First-principles data

La3InO6 in Cmc2_1 by DFT (r2SCAN) => density ρ 6.33 g/cm^3, energy above the lowest-energy combination of other phases 29 meV/atom, cohesive energy 6.33 eV per atom